Calculated properties

r2SCAN gives lithium bifluoride (space group I-4m2, #119) a volume per atom of 10.4 Å^3/atom.
r2SCAN predicts that YNi4P2 (space group P42/mnm) has a calculated band gap of 0.00 eV.
r2SCAN gives tungsten trioxide (space group Amm2, #38) a ferroelectric double-well depth of 28.3 meV atom⁻¹ and a polarisation reversal barrier of 28.3 meV atom⁻¹.
r2SCAN gives Li<sub>2</sub>CdSiO<sub>4</sub> (space group Pmn2<sub>1</sub>, #31) a total (electronic + ionic) dielectric constant of 6.9.
r2SCAN predicts that ScMoO4 (space group C2/m) has a total magnetic moment per atom of 0.00 Bohr magnetons per atom.
r2SCAN gives V4AlC3 MAX phase (space group P63/mmc) a root-mean-square band velocity at E<sub>F</sub> of 2.55 10⁵ m/s.
r2SCAN predicts that YNiN (space group P4<sub>2</sub>/mmc, #131) has a D<sub>calc</sub> of 6.25 g/cm^3, a decomposition energy (negative if stable) of 236 meV atom⁻¹, a cohesive energy E<sub>c</sub> of 5.59 eV atom⁻¹ and a DOS at the Fermi level of 0.32 per eV per atom.
r2SCAN predicts that Se6Br2 (space group C2) has a D<sub>calc</sub> of 3.93 g/cm^3, a decomposition energy (negative if stable) of 26 meV atom⁻¹ and a cohesive energy E<sub>c</sub> of 2.25 eV atom⁻¹.